## H3SiNMe2 adsorbed on the clean Ti(0001) surface, coverage 0.84 per nm², reacted: split into SiC2H6N (on Ti) and 3 × H (on Ti), 3 Si-H bonds opened
r²SCAN+rVV10 results
remark: the slab's magnetism is unchecked; the slab's magnetism is probably much exaggerated
change in work function on adsorption (ΔΦ): -0.36 eV
adsorbate spin magnetic moment from Hirshfeld partitioning (absolute value): 0.08 Bohr magnetons